Simulation summary

1. orthorhombic AlAgP2S6 (No. 43): DFT-r2SCAN electron effective mass along [001] 0.38 m_0, b-axis electron effective mass 2.5 m_0, me*[100] 2.6 m_0
2. Cu3O2F2 (P21/c): r2SCAN+U distance to the convex hull 33 meV/atom, calculated density 5.41 g/cm^3